Calculated properties

Compound; Space group; Theory; Remark; Alloy formation enthalpy from the Fm-3m parent compounds PtS and PtSe [meV/atom]
ordered PtSe0.75S0.25; Pm-3m, No. 221; WC; doubtful: it includes the strain energy of another functional's geometry; 24.98
ordered PtSe0.5S0.5; P4/mmm, No. 123; WC; doubtful: it includes the strain energy of another functional's geometry; 35.21